Simulation summary

Ca<sub>3</sub>Ga (space group No. 63) / r²SCAN / largest atomic moment 0.08 μB / magnetisation 0.02 T / size of the spin polarisation at Fermi level 30 % / lead of parallel spins over the best other order 43 meV per magnetic atom
Ba<sub>2</sub>Cu(AsO<sub>4</sub>)<sub>2</sub> (space group No. 12) / r2SCAN+U / largest atomic moment 0.71 μB / magnetisation 0.00 T / lead of parallel spins over the best other order -10 meV per magnetic atom